Simulation summary

The (010) surface of NaPSe3 (space group C2/m) (7.7 Å film) was studied in HSEsol, where its electron affinity χ equals 3.08 eV. Within mBEEF, the (010) surface of Tl2PdClBr3 (space group Amm2) (15.2 Å film) is found to have an electron affinity χ of 3.98 eV. Within r2SCAN, the K<sub>2</sub>NaNbSe<sub>4</sub> (1 0 0) surface (space group I-42m) (15.9 Å thin film) (remark: doubtful: the cells may differ in a second way, such as a distortion that only some of them made, so their differences needn't come from the stated change) is found to have an electron affinity χ of 3.97 eV. the MgCd<sub>4</sub>S<sub>5</sub> (1 0 0) surface (space group I-4m2) (8.2 Å thin film) was studied in PBEsol+D3(BJ), where its electron affinity χ equals 4.19 eV. Within HISS, the TlCoBiCl<sub>6</sub> (11-20) surface (space group P312) (13.4 Å thin film) is found to have an electron affinity χ of 3.20 eV. the Ag<sub>2</sub>S<sub>3</sub> (1 0 0) surface (space group Fdd2) (9.0 Å thin film) was studied in PBEsol, where its electron affinity χ equals 4.72 eV. Within r2SCAN+SOC, the Pb<sub>2</sub>HgS<sub>3</sub> (1 0 0) surface (space group C2/m) (12.0 Å thin film) is found to have an electron affinity χ of 3.55 eV. Within MS-PBEl, the (010) surface of GaAlS2Se (space group Cm) (11.2 Å film) is found to have an electron affinity χ of 3.84 eV. Within HSE06, the In<sub>2</sub>Al<sub>3</sub>P<sub>5</sub> (11-20) surface (space group R3m) (6.0 Å thin film) is found to have an electron affinity χ of 4.76 eV. A neutral Cl vacancy (VCl) in a sheet of CaOCl (24-site supercell) was studied in HSE06 (remark: doubtful), where its electron affinity χ equals 4.49 eV. the Ba<sub>2</sub>AuSb (1 1 0) surface (space group Fm-3m) (14.3 Å thin film) was studied in HSE06, where its electron affinity χ equals 2.43 eV. Within optB88-vdW, the CsLiTlBi (11-20) surface (space group R3m) (7.3 Å thin film) is found to have an electron affinity χ of 2.82 eV. the Cu<sub>2</sub>FeAlO<sub>4</sub> (10-10) surface (space group P-3m1) (7.3 Å thin film) was studied in r2SCAN, where its electron affinity χ equals 4.83 eV. The (11-20) surface of RbMgSbBr6 (space group P312) (14.1 Å film) was studied in HSEsol, where its electron affinity χ equals 3.58 eV. Within r2SCAN+D3(BJ)-ATM, a 2D form of CuC<sub>4</sub>N<sub>2</sub>H<sub>4</sub>Cl<sub>2</sub> (space group C2/m) (3 ML) is found to have an electron affinity χ of 4.77 eV. Within HSE06, the Rb<sub>2</sub>NaCrF<sub>6</sub> (1 1 0) surface (space group Fm-3m) (5.9 Å thin film) is found to have an electron affinity χ of 1.65 eV.